Computed values

At the r2SCAN level, a (11-20)-oriented surface of InGaSe3 [R3c] (t_film = 6.8 Å) (remark: doubtful: it includes the strain energy of another functional's geometry) shows a surface energy of 0.22 J/m².
According to PET-OMAD-S (machine-learned potential), a (1 1 0)-oriented surface of MoGeSi [I4mm] (t_film = 6.9 Å) has a surface energy of 1.92 J/m².
According to PET-OMat-S (machine-learned potential), a (1 0 0)-oriented surface of TaGa3 [I4/mmm] (t_film = 9.5 Å) has a surface energy of 1.42 J/m².
At the PBE level, a (0 0 1)-oriented surface of B1 cesium iodide (t_film = 7.6 Å) shows a surface energy of 0.06 J/m².
According to PBE, a (11-20)-oriented surface of Hf3ZrN4 [R-3m] (t_film = 4.8 Å) has a surface energy of 2.73 J/m².
At the PBE level, a (1 1 0)-oriented surface of B3 aluminum antimonide (t_film = 17.6 Å) shows a surface energy of 0.55 J/m².
At the PBEsol level, a (1 0 0)-oriented surface of In5As4Sb [I-4m2] (t_film = 4.4 Å) shows a surface energy of 0.44 J/m².
According to r2SCAN, a (11-20)-oriented surface of In3Al2AsSb4 [R3m] (t_film = 4.4 Å) (remark: doubtful: it includes the strain energy of another functional's geometry) has a surface energy of 0.39 J/m².
At the PET-OMAD-S (machine-learned potential) level, a (1 1 0)-oriented surface of Heusler LiPd2Ge (t_film = 6.4 Å) shows a surface energy of 0.91 J/m².
According to PET-OMat-S (machine-learned potential), the (0001) surface of Fe2PtNi9 [P-3m1] (12.4 Å film) has a surface energy of 2.20 J/m².
According to PBE, the (100) surface of Li3PS4 [I-42m] (5.6 Å film) has a surface energy of 0.41 J/m².
According to MACE-MPA-0 (machine-learned potential), a (0 1 0)-oriented surface of InI (indium(I) iodide) [Cmcm] (t_film = 12.5 Å) has a surface energy of 0.03 J/m².